Calculated properties

When the reaction Ru(CH3C(CH)CHC(CH2)CH3)(EtCp)* → Ru(EtCp)* + CH3C(CH)CHC(CH2)CH3* on Ru(0001) is calculated with harmonic transition-state theory on rev-vdW-DF2 (remark: this method missed its lab check on barriers; the barrier may be far too high, as the path may not begin at the reactant's lowest pose), the log10 of the forward rate constant in s⁻¹ at 200 °C is 9.3, the log10 of the forward rate constant in s⁻¹ at 300 °C is 9.9, the log10 of the forward rate constant in s⁻¹ at 400 °C is 10.4 and the 300 °C reverse rate constant per site at unit coverages, log10(k/s⁻¹) is 6.8.